Simulation summary

| formula | functional | remark | energy change on swapping places with a surface atom [eV] |
|---|---|---|---|
| lone Cu adatom on two epitaxial Ni monolayers strained to the in-plane lattice of the underlying Ru(0001) | DFT (PBEsol) | the adatom is metastable, as it's lower once it enters or rearranges the surface; it's partly embedded in the top layer; the added element's arrangement is assumed | -0.098 |